Computed values

## LiRa2BO3F2 (P-42_1m, No. 113)
DFT (r2SCAN) results
calculated density: 6.81 g/cc
decomposition energy (negative if stable): 44 meV/atom
cohesive energy (E_coh): 5.49 eV per atom

## TlBa (Pm-3m, No. 221)
DFT (r2SCAN) results
calculated density: 7.17 g/cc
decomposition energy (negative if stable): -42 meV/atom
cohesive energy (E_coh): 2.59 eV per atom